Simulation summary

## monoclinic RuBa₂OF₆ (No. 9)
r2SCAN results
hydrostatic pressure coefficient of the energy gap: 13.2 meV/GPa
calculated V(dE_g/dV): -0.81 eV
calculated direct band gap deformation potential ∂E_g,dir/∂ln V: -0.77 eV
incompressibility K: 61.4 GPa

## NbBr3Cl (C2/m)
r2SCAN+rVV10 shifted to the HSE06 gap results
calculated absorption onset energy minus bandgap: 0.59 eV
direct optical absorption onset E_onset at 10 μm⁻¹: 2.68 eV
α_dir(589 nm): 0.39 per μm
theoretical maximum power conversion efficiency of a 0.5 μm thick solar cell from direct absorption: 15.2 %

## D019 Mg₃Y
r2SCAN results
reflectance at 450 nm: 55 %
reflectance at 550 nm: 64 %
reflectance at 633 nm: 67 %
reflectance at 650 nm: 66 %

## trigonal TiP₂H₈Br₆ (No. 164)
r2SCAN+rVV10 results
effective hole mass parallel to the ab plane: 3.5 m_0
m*_h,∥c: 6.1 m_0